First-principles data

Task: estimate the PBEsol + a Boltzmann size-effect model result for the Ni-Ga compound Ni2Ga3 (P-3m1) (orientation-averaged, single crystal, diffuse surface scattering (p = 0)) (remark: not checked against measurements; its bulk resistivity comes from a calculation that missed its lab check).
Answer: ρ_film (5 nm, 295 K) 19.8 uOhm cm, ρ_film (10 nm, 295 K) 13.9 uOhm cm, ρ_film (20 nm, 295 K) 10.7 uOhm cm and ρ_film (50 nm, 295 K) 8.59 uOhm cm

Task: estimate the r2SCAN + spin-orbit coupling + a Boltzmann size-effect model result for the scandium ruthenium carbide ScRu3C (Pm-3m) (orientation-averaged, single crystal, diffuse surface scattering (p = 0)) (remark: not checked against measurements; its bulk resistivity comes from a calculation that missed its lab check).
Answer: ρ_film (5 nm, 295 K) 26.6 uOhm cm, ρ_film (10 nm, 295 K) 20.3 uOhm cm, ρ_film (20 nm, 295 K) 16.9 uOhm cm and ρ_film (50 nm, 295 K) 14.8 uOhm cm

Task: estimate the r2SCAN + a Boltzmann size-effect model result for the strontium silver silicide SrAg2Si2 (I4/mmm) ((110) surface orientation, [1-11] transport direction, no grain boundaries, purely diffuse surface scattering) (remark: not checked against measurements; its bulk resistivity comes from a calculation that missed its lab check).
Answer: ρ_film (5 nm, 295 K) 20.9 uOhm cm, ρ_film (10 nm, 295 K) 15.0 uOhm cm and ρ_film (20 nm, 295 K) 11.8 uOhm cm

Task: estimate the r2SCAN + a Boltzmann size-effect model result for CrB-type AlZr ((111) surface orientation, [10-1] transport direction, no grain boundaries, purely diffuse surface scattering) (remark: not checked against measurements; its bulk resistivity comes from a calculation that missed its lab check).
Answer: ρ_film (5 nm, 295 K) 55.7 uOhm cm, ρ_film (10 nm, 295 K) 43.7 uOhm cm and ρ_film (20 nm, 295 K) 37.8 uOhm cm

Q: What does r2SCAN + a Boltzmann size-effect model give for the niobium sulfide NbS (P-6m2) (monocrystalline with (10-11) top facet, current flow in the plane of that facet and normal to [-12-10], zero surface specularity) (remark: not checked against measurements; its bulk resistivity comes from a calculation that missed its lab check)?
A: The ρ_film (5 nm, 295 K) is 25.1 uOhm cm, the ρ_film (10 nm, 295 K) is 21.1 uOhm cm and the ρ_film (20 nm, 295 K) is 19.1 uOhm cm.

Q: What does r2SCAN + a Boltzmann size-effect model give for tetragonal Ni3Ta ((101) surface orientation, [010] transport direction, no grain boundaries, purely diffuse surface scattering) (remark: not checked against measurements; its bulk resistivity comes from a calculation that missed its lab check)?
A: The ρ_film (5 nm, 295 K) is 16.3 uOhm cm, the ρ_film (10 nm, 295 K) is 12.8 uOhm cm and the ρ_film (20 nm, 295 K) is 10.9 uOhm cm.

Q: What does r2SCAN + a Boltzmann size-effect model give for the Mg-Ni-Sn compound MgNi2Sn (Fm-3m) (monocrystalline with (111) top facet, current flow in the plane of that facet and normal to [10-1], zero surface specularity) (remark: not checked against measurements; its bulk resistivity comes from a calculation that missed its lab check)?
A: The ρ_film (5 nm, 295 K) is 17.3 uOhm cm, the ρ_film (10 nm, 295 K) is 13.1 uOhm cm and the ρ_film (20 nm, 295 K) is 10.8 uOhm cm.

Q: What does r2SCAN + a Boltzmann size-effect model give for the Ni-Sn compound Ni3Sn (Pmmn) (upper face (110), I along [001], single grain, diffuse surfaces (p = 0), lattice parameters with a less than b) (remark: not checked against measurements; its bulk resistivity comes from a calculation that missed its lab check)?
A: The ρ_film (5 nm, 295 K) is 18.2 uOhm cm, the ρ_film (10 nm, 295 K) is 12.8 uOhm cm and the ρ_film (20 nm, 295 K) is 10.0 uOhm cm.

Q: What does r2SCAN + a Boltzmann size-effect model give for Al (Fm-3m) (monocrystalline with (001) top facet, current flow in the plane of that facet and normal to [110], zero surface specularity)?
A: The ρ_film (5 nm, 295 K) is 7.88 uOhm cm, the ρ_film (10 nm, 295 K) is 5.29 uOhm cm and the ρ_film (20 nm, 295 K) is 3.79 uOhm cm.

Q: What does r2SCAN + a Boltzmann size-effect model give for CaCu2Ge2 (I4/mmm) ((111) top surface, current in that plane and perpendicular to [1-10], single crystal with fully diffuse surfaces) (remark: not checked against measurements; its bulk resistivity comes from a calculation that missed its lab check)?
A: The ρ_film (5 nm, 295 K) is 15.7 uOhm cm, the ρ_film (10 nm, 295 K) is 11.8 uOhm cm and the ρ_film (20 nm, 295 K) is 9.63 uOhm cm.

Q: What does r2SCAN + a Boltzmann size-effect model give for the titanium boride Ti3B4 (Immm) ((101) surface orientation, [010] transport direction, no grain boundaries, purely diffuse surface scattering) (remark: not checked against measurements; its bulk resistivity comes from a calculation that missed its lab check)?
A: The ρ_film (5 nm, 295 K) is 40.7 uOhm cm, the ρ_film (10 nm, 295 K) is 29.4 uOhm cm and the ρ_film (20 nm, 295 K) is 23.0 uOhm cm.

Q: What does RPBE + a Boltzmann size-effect model give for A15 SnMo3 (orientation-averaged, single crystal, diffuse surface scattering (p = 0)) (remark: not checked against measurements; its bulk resistivity comes from a calculation that missed its lab check)?
A: The ρ_film (5 nm, 295 K) is 29.3 uOhm cm, the ρ_film (10 nm, 295 K) is 24.4 uOhm cm, the ρ_film (20 nm, 295 K) is 21.9 uOhm cm and the ρ_film (50 nm, 295 K) is 20.6 uOhm cm.

Q: What does r2SCAN + a Boltzmann size-effect model give for the lanthanum osmium silicide LaOs2Si2 (I4/mmm) ((110) surface orientation, [1-11] transport direction, no grain boundaries, purely diffuse surface scattering) (remark: not checked against measurements; its bulk resistivity comes from a calculation that missed its lab check)?
A: The ρ_film (5 nm, 295 K) is 26.8 uOhm cm, the ρ_film (10 nm, 295 K) is 20.9 uOhm cm and the ρ_film (20 nm, 295 K) is 17.9 uOhm cm.

Q: What does r2SCAN + a Boltzmann size-effect model give for the Ca-Pt compound CaPt5 (P6/mmm) (monocrystalline with (10-10) top facet, current flow in the plane of that facet and normal to [0001], zero surface specularity) (remark: not checked against measurements; its bulk resistivity comes from a calculation that missed its lab check)?
A: The ρ_film (5 nm, 295 K) is 33.1 uOhm cm, the ρ_film (10 nm, 295 K) is 27.2 uOhm cm and the ρ_film (20 nm, 295 K) is 23.8 uOhm cm.

Task: estimate the PBEsol + a Boltzmann size-effect model result for Nb (Im-3m) (orientation-averaged, single crystal, diffuse surface scattering (p = 0)).
Answer: ρ_film (5 nm, 295 K) 19.6 uOhm cm, ρ_film (10 nm, 295 K) 17.6 uOhm cm, ρ_film (20 nm, 295 K) 16.7 uOhm cm and ρ_film (50 nm, 295 K) 16.1 uOhm cm

Task: estimate the r2SCAN + spin-orbit coupling + a Boltzmann size-effect model result for CsCl-type OsSi (orientation-averaged, single crystal, diffuse surface scattering (p = 0)) (remark: not checked against measurements; its bulk resistivity comes from a calculation that missed its lab check).
Answer: ρ_film (5 nm, 295 K) 25.3 uOhm cm, ρ_film (10 nm, 295 K) 17.0 uOhm cm, ρ_film (20 nm, 295 K) 12.2 uOhm cm and ρ_film (50 nm, 295 K) 8.94 uOhm cm

Task: estimate the r2SCAN + spin-orbit coupling + a Boltzmann size-effect model result for the lutetium silicide LuSi (Cmcm) (orientation-averaged, single crystal, diffuse surface scattering (p = 0)) (remark: not checked against measurements; its bulk resistivity comes from a calculation that missed its lab check).
Answer: ρ_film (5 nm, 295 K) 62.3 uOhm cm, ρ_film (10 nm, 295 K) 47.0 uOhm cm, ρ_film (20 nm, 295 K) 38.9 uOhm cm and ρ_film (50 nm, 295 K) 34.3 uOhm cm

Task: estimate the r2SCAN + a Boltzmann size-effect model result for D8m W5Si3 ((100) surface orientation, [001] transport direction, no grain boundaries, purely diffuse surface scattering) (remark: not checked against measurements; its bulk resistivity comes from a calculation that missed its lab check).
Answer: ρ_film (5 nm, 295 K) 69.8 uOhm cm, ρ_film (10 nm, 295 K) 61.6 uOhm cm and ρ_film (20 nm, 295 K) 57.6 uOhm cm

Task: estimate the r2SCAN + a Boltzmann size-effect model result for CuBe2 (Fd-3m) ((110) top surface, current in that plane and perpendicular to [1-10], single crystal with fully diffuse surfaces) (remark: not checked against measurements; its bulk resistivity comes from a calculation that missed its lab check).
Answer: ρ_film (5 nm, 295 K) 16.7 uOhm cm, ρ_film (10 nm, 295 K) 11.4 uOhm cm and ρ_film (20 nm, 295 K) 8.23 uOhm cm

Task: estimate the r2SCAN + a Boltzmann size-effect model result for delta′-Al3Li (Pm-3m) ((110) top surface, current in that plane and perpendicular to [001], single crystal with fully diffuse surfaces) (remark: not checked against measurements; its bulk resistivity comes from a calculation that missed its lab check).
Answer: ρ_film (5 nm, 295 K) 11.6 uOhm cm, ρ_film (10 nm, 295 K) 8.43 uOhm cm and ρ_film (20 nm, 295 K) 6.55 uOhm cm

Task: estimate the PBEsol + a Boltzmann size-effect model result for the Lu-Pd-Al compound LuPdAl (P-62m) (monocrystalline with (0001) top facet, current flow in the plane of that facet and normal to [11-20], zero surface specularity) (remark: not checked against measurements; its bulk resistivity comes from a calculation that missed its lab check; the lattice has imaginary phonons at 295 K in one or more functionals).
Answer: ρ_film (5 nm, 295 K) 50.5 uOhm cm, ρ_film (10 nm, 295 K) 45.1 uOhm cm and ρ_film (20 nm, 295 K) 41.9 uOhm cm

Task: estimate the PBEsol + a Boltzmann size-effect model result for C14 Os2Sc (orientation-averaged, single crystal, diffuse surface scattering (p = 0)) (remark: not checked against measurements; its bulk resistivity comes from a calculation that missed its lab check; the mean free path is too short for Boltzmann transport to be reliable).
Answer: ρ_film (5 nm, 295 K) 82.2 uOhm cm, ρ_film (10 nm, 295 K) 75.1 uOhm cm, ρ_film (20 nm, 295 K) 71.7 uOhm cm and ρ_film (50 nm, 295 K) 69.9 uOhm cm

Task: estimate the r2SCAN + a Boltzmann size-effect model result for L12 ZrAl3 (monocrystalline with (111) top facet, current flow in the plane of that facet and normal to [10-1], zero surface specularity) (remark: not checked against measurements; its bulk resistivity comes from a calculation that missed its lab check).
Answer: ρ_film (5 nm, 295 K) 18.2 uOhm cm, ρ_film (10 nm, 295 K) 14.1 uOhm cm and ρ_film (20 nm, 295 K) 11.9 uOhm cm

Q: What does r2SCAN + a Boltzmann size-effect model give for the strontium silver germanide SrAg2Ge2 (I4/mmm) (monocrystalline with (110) top facet, current flow in the plane of that facet and normal to [1-11], zero surface specularity) (remark: not checked against measurements; its bulk resistivity comes from a calculation that missed its lab check)?
A: The ρ_film (5 nm, 295 K) is 30.0 uOhm cm, the ρ_film (10 nm, 295 K) is 22.1 uOhm cm and the ρ_film (20 nm, 295 K) is 17.8 uOhm cm.